Simulation summary

r2SCAN+rVV10 gives the reaction Hf-N + H2 → Hf-H + H-N of one molecule with one Hf-N bond in amorphous Hf2Si2O5N2 (at one 2.01 Å bond picked for a low transition state, with the attacked Hf bonded to 3 O and 2 N, and the leaving N to 4 Hf at angles of 96°, 103° and 151° to the bond) (remark: a learned potential made the glass; other bonds change too; the attacked bond doesn't fully break) a zero-point vibrational energy correction to the reaction energy (isolated molecule and bare glass as reactants) of 0.24 eV.

r2SCAN+rVV10 gives the etch step (*O)3Si(OH) + HF(g) → (*O)2SiF(OH) + *OH (HF breaking the Si-O back bond, with a neighbouring group of the surface as the proton's relay) on amorphous SiO2 with 4.1 OH per nm² (at a site where one Si atom starts bonded to O at 1.60, O at 1.63, O at 1.64, O at 1.64 Å, 1.45 nm² cell) (remark: one patch of a glass that a learned potential made; one site of one small amorphous model; the surface is metastable, as it has a lower form) a ΔZPE of reaction (separated reactants → product) of 0.09 eV.